rev-vdW-DF2 gives the Rh(C2H4)2 adsorbate on the RhAl(110) slab with mixed Al–Rh termination and a pre-existing adlayer of 5.9 AlCl units per nm² (simulation cell of 1.01 nm² in the surface plane) a closest Rh(ads)–Al(surf) contact of 2.59 Å, a nearest-neighbor distance from adsorbate Rh to surface Rh of 3.12 Å, a r_max(Rh–C), adsorbate-internal bonds of 2.31 Å and a carbon–carbon bond length in the adsorbate of 1.38 Å.